DFT results

Q: What does r²SCAN+D3(BJ) give for Ta substituting for Po in PoSbBr in P3m1 (1 in 9)?
A: The ⟨dNN⟩ (dopant site, 3-fold coordination) is 2.546 Å and the ΔV/V (per-atom volumes) is -0.722 %.